DFT results

| compound | system | functional | remark | ¹¹⁵In isotropic hyperfine constant [MHz] | ¹¹⁵In anisotropic HF coupling A_aniso (A∥ = A_iso + 2A_aniso) [MHz] |
|---|---|---|---|---|---|
| cubic In₂O₃ | phosphorus on the oxygen site (P_{O}), charge +2, spin 1/2, about C1 symmetry, nucleus: In with 5 O at 2.11 to 2.23 Å and 1 P at 2.74 Å, 2.74 Å from the atom with the most spin | PBEsol on HSE06 geometries | this charge is never the stable one; the isotropic part lacks core polarization | 47.7 | 19.9 |